Simulation summary

With r2SCAN meta-GGA, we obtain for Ti₆ON₂ [No. 162] a quadrupole coupling size (O) of 0.336 MHz, a highest NQR line (O) of 0.101 MHz, a field gradient Vzz (N) of -0.16 ×10²¹ V/m², a field gradient's asymmetry (N) of 0.00, a quadrupole coupling size (N) of 0.081 MHz and a highest NQR line (N) of 0.061 MHz.